Simulation summary

At the DFT (PBEsol) level, Ga5N2P2As (space group C222_1) (remark: doubtful: it relaxed to a cell whose proportions differ from the given one's by over 8%) shows a volume of 17 Å³/atom.

According to MACE-MPA-0+D3(BJ) (machine-learned potential), Mg7MnO8 (space group P4/mmm) (+0.5% uniaxial strain along [110]) has a volume of 10 Å³/atom.

At the PBEsol+SOC level, Ga2Al4P5As (space group P3m1) shows a computed band gap of 1.1 eV.

According to HSE06 hybrid DFT, Sr2W3O8 (space group C2/m) (remark: doubtful: a missing or small moment may come from starting with too little spin, or none) has a density of states within about 0.4 eV of the Fermi level of 0.064 states/eV per atom.